compound & case & theory & remark & average tail tilt angle from the surface normal [deg] \\
\hline
clean copper (100) surface & ordered monolayer of the alcohol C18H38O (R-OH → RO* + ½ H2, R = octadecyl), 5.26 molecules/nm², 2 per cell & rev-vdW-DF2 & this kind of calculation missed its lab check; such tilts were far too large & 28 \\
bare (10-10)-oriented GaN surface & ordered monolayer of the phosphonic acid C11H23O3P (R-PO(OH)2 → RPO3H* + H*, R = undec-10-enyl, H* on a surface anion), 4.06 molecules/nm², 2 per cell & rev-vdW-DF2 & this kind of calculation missed its lab check; such tilts were far too large; protons moved, so the layer isn't quite the equation's product & 43 \\
clean molybdenum (110) surface & ordered monolayer of the carboxylic acid C12H22O2 (R-COOH → RCOO* + ½ H2, R = undec-10-enyl), 4.09 molecules/nm², 2 per cell & rev-vdW-DF2 & this kind of calculation missed its lab check; such tilts were far too large; a carboxylate has bent over, and binds through its carbon too & 45 \\
bare monoclinic ZrO2(-111) & ordered monolayer of the carboxylic acid C7HF5O2 (R-COOH → RCOO* + H*, R = pentafluorophenyl, H* on a surface anion), 3.38 molecules per nm², 3 per cell & rev-vdW-DF2 & this kind of calculation missed its lab check; such tilts were far too large & 12.3 \\